## CuBa₂TeO₆ [I4/mmm]
r2SCAN meta-GGA results
shortest Te–O distance: 1.91 Å
shortest Cu–O distance: 1.99 Å
shortest Ba–O distance: 2.81 Å

## La₃AuGe₃ (lanthanum gold germanide) [Imm2]
r2SCAN meta-GGA results
volume dependence of the magnetic moment, ∂ln m/∂ln V: -0.34
bulk modulus under hydrostatic loading: 71.5 GPa

## La₄SnBiO (lanthanum tin bismuth oxide) [Cmcm]
r2SCAN+rVV10 results
C11: 110 GPa
C12: 37.8 GPa
C13: 23.5 GPa
C22: 112 GPa
C23: 35.4 GPa
C33: 118 GPa

## MgHF [Pmn2₁]
HSE06 hybrid DFT results
calculated E_gap: 6.05 eV